DFT results

Task: estimate the PET-OMat-S (machine-learned potential) result for V substituting for Sn in SnSi2Ge3 (P3m1) (1 in 4).
Answer: energy of substitution 1.33 eV

Q: What does PBE+D3(BJ) give for chlorine replacing sulfur in tungsten disulfide (P63/mmc, hexagonal) (1 in 16)?
A: The energy of substitution is 1.65 eV.